Task: estimate the DFT (PBEsol) result for P incorporated on the Te sublattice (next to 1 Mg and 3 Zn) in MgZn₂Te₃ (space group P3m1) (dopant: P, 8.33%) (remark: doubtful).
Answer: net spin moment of the cell 0.410 μB and largest spin moment on one atom 0.041 μB

Q: What does DFT (PBE) give for a neutral H interstitial in LaCoSi (space group P4/nmm) (simulation box of 24 atoms) (remark: doubtful)?
A: The net spin moment of the cell is 1.948 μB.

Task: estimate the HSEsol result for neutral Sb on the In site (site 1 of 4) in In₄Al₂As₃Sb₃ (space group P3m1) (simulation box of 36 atoms).
Answer: net spin moment of the cell 0.019 μB and largest spin moment on one atom 0.002 μB

Task: estimate the r2SCAN meta-GGA result for Zn substituting for In (site 1 of 2) in In2O3 (space group Pbca) (1 in 16).
Answer: net spin moment of the cell 1 μB and largest spin moment on one atom 0.183 μB

Q: What does PBEsol+U give for Zr substituting for Ta in Ta2O5 (space group Pbam) (1 in 8)?
A: The net spin moment of the cell is 1.004 μB and the largest spin moment on one atom is 0.124 μB.

Task: estimate the DFT (PBEsol) result for vanadium incorporated on the Pt sublattice in vacancy-ordered double perovskite cesium hexabromoplatinate (substituted fraction x = 1/4).
Answer: net spin moment of the cell 0.997 μB and largest spin moment on one atom 1.069 μB

Q: What does DFT (PBE) give for Mo incorporated on the Nb sublattice (site 2 of 2) in LaYNb₂O₈ (space group C2) (substituted fraction x = 1/4)?
A: The net spin moment of the cell is 1 μB and the largest spin moment on one atom is 0.880 μB.

Task: estimate the DFT (PBEsol) result for a neutral missing Hg atom in CdHgZnSe₃ (space group Imm2) (simulation box of 30 atoms) (remark: doubtful: the moment doesn't fit the electron count, so bands are partly filled on this k-mesh).
Answer: net spin moment of the cell 1.166 μB and largest spin moment on one atom 0.106 μB

Q: What does DFT-LDA give for a neutral As vacancy (site 1 of 2) in Mg6As2BiSb (space group C2) (30-atom cell) (remark: doubtful: the moment doesn't fit the electron count, so bands are partly filled on this k-mesh)?
A: The net spin moment of the cell is 0.750 μB and the largest spin moment on one atom is 0.028 μB.

Task: estimate the DFT (PBEsol) result for Fe incorporated on the Ti sublattice in cubic STO (substituted fraction x = 1/8) (remark: doubtful: the run may have ended in a false, metastable or unconverged electronic or spin state).
Answer: net spin moment of the cell 2.001 μB and largest spin moment on one atom 1.678 μB

Q: What does DFT (PBEsol) give for In incorporated on the Si sublattice in zinc silicon nitride (space group P3m1) (-0.75% biaxial strain in the (0001) plane (indexed on the ordered cell), 11.1% In doping) (remark: doubtful)?
A: The net spin moment of the cell is 0.325 μB and the largest spin moment on one atom is 0.044 μB.

Q: What does r2SCAN meta-GGA give for Bi incorporated on the Si sublattice (site 1 of 2) in α-silicon nitride (substituted fraction x = 1/12)?
A: The net spin moment of the cell is 1 μB and the largest spin moment on one atom is 0.253 μB.

Task: estimate the DFT-LDA result for a neutral W vacancy in WMoSe4 (space group P-6m2) (24-atom cell) (remark: doubtful).
Answer: net spin moment of the cell 0.013 μB

Q: What does DFT (PBEsol) give for S incorporated on the Cl sublattice in Na₂HCl (space group R3̄m) (biaxial ε∥ = -0.8% in (0001) ({111} in cubic indices), 1/7 substitution)?
A: The net spin moment of the cell is 0.998 μB and the largest spin moment on one atom is 0.424 μB.

Q: What does AM05 give for neutral Cu on the Al site in 2H-cuprous aluminate (space group P6₃/mmc) (simulation box of 32 atoms) (remark: doubtful: the moment doesn't fit the electron count, so bands are partly filled on this k-mesh)?
A: The net spin moment of the cell is 0.553 μB and the largest spin moment on one atom is 0.249 μB.

Q: What does DFT (PBEsol) give for As substituting for Se in CdAl2Se4 (space group Fd-3m) (3.12% As)?
A: The net spin moment of the cell is 0.978 μB and the largest spin moment on one atom is 0.145 μB.

Q: What does r2SCAN meta-GGA give for N incorporated on the O sublattice (site 1 of 3) in HfGe₃O₈ (space group Cmmm) (dopant: N, 12.5%)?
A: The net spin moment of the cell is 1 μB.

Task: estimate the DFT-LDA result for N incorporated on the O sublattice in α-quartz silicon dioxide (dopant: N, 16.7%).
Answer: net spin moment of the cell 1 μB and largest spin moment on one atom 0.282 μB

Q: What does PBE+D3(BJ) give for a neutral H interstitial in copper thiophosphate (space group Pmn2₁) (simulation box of 32 atoms) (remark: doubtful)?
A: The net spin moment of the cell is 0.406 μB and the largest spin moment on one atom is 0.064 μB.

Task: estimate the DFT (PBEsol) result for a neutral Ti self-interstitial in ZrTi₃O₈ (space group Pm) (simulation box of 24 atoms).
Answer: net spin moment of the cell 2 μB and largest spin moment on one atom 0.637 μB

Q: What does r2SCAN meta-GGA give for a neutral missing As atom (site 4 of 6) in GaAlAs₂ (space group P3m1) (simulation box of 48 atoms) (remark: doubtful)?
A: The net spin moment of the cell is 0.936 μB.

Q: What does DFT-LDA give for Ti incorporated on the Al sublattice in AlBNP (space group P6̄m2) (+1.5% biaxial strain in the (0001) plane (indexed on the ordered cell), 25% Ti doping) (remark: doubtful)?
A: The net spin moment of the cell is 0.153 μB and the largest spin moment on one atom is 0.015 μB.

Task: estimate the DFT (PBEsol) result for Co substituting for Cu in sulvanite-type Cu3TaS4 (space group P-43m) (1 in 12).
Answer: net spin moment of the cell 2 μB and largest spin moment on one atom 1.553 μB

Task: estimate the DFT-LDA result for C incorporated on the N sublattice (site 2 of 3) in GaAl₅N₆ (space group P31m) (dopant: C, 5.56%).
Answer: net spin moment of the cell 1 μB and largest spin moment on one atom 0.174 μB

Q: What does AM05 give for neutral Li on the Te site in KLiTe (space group P4/nmm) (biaxial ε∥ = +1.5% on (001), 24 atoms/cell)?
A: The net spin moment of the cell is 1 μB and the largest spin moment on one atom is 0.054 μB.

Task: estimate the DFT (PBE) result for N incorporated on the O sublattice (site 3 of 3) in double perovskite Sr₂CaTeO₆ (dopant: N, 4.17%).
Answer: net spin moment of the cell 1 μB and largest spin moment on one atom 0.881 μB

Q: What does PBEsol+D3(BJ) give for a neutral missing Ga atom (site 1 of 4) in Ga₂AlN₃ (space group P3m1) (simulation box of 48 atoms) (remark: doubtful)?
A: The net spin moment of the cell is 2.993 μB.

Task: estimate the PBEsol+D3(BJ) result for Hg incorporated on the Ga sublattice in In₂GaAlN₄ (space group I4̄) (substituted fraction x = 1/4) (remark: doubtful).
Answer: net spin moment of the cell 0.332 μB and largest spin moment on one atom 0.053 μB

Q: What does DFT-LDA give for Li incorporated on the Be sublattice in β-beryllia (substituted fraction x = 1/16) (remark: doubtful: the moment doesn't fit the electron count, so bands are partly filled on this k-mesh)?
A: The net spin moment of the cell is 0.569 μB and the largest spin moment on one atom is 0.077 μB.

Task: estimate the DFT-LDA result for Se incorporated on the S sublattice in potassium dithioferrate (space group C2/c) (substituted fraction x = 1/16) (remark: doubtful).
Answer: net spin moment of the cell 0.000 μB

Q: What does DFT-LDA give for P incorporated on the S sublattice in tin(IV) sulfide (space group I4₁/amd) (substituted fraction x = 1/16) (remark: doubtful)?
A: The net spin moment of the cell is 0.323 μB and the largest spin moment on one atom is 0.141 μB.

Task: estimate the DFT (PBE) result for a neutral N self-interstitial in InAlN₂ (space group P3m1) (36-atom supercell, +1.5% in-plane biaxial strain, (0001)-oriented in the ordered crystal's frame).
Answer: net spin moment of the cell 1.074 μB and largest spin moment on one atom 0.263 μB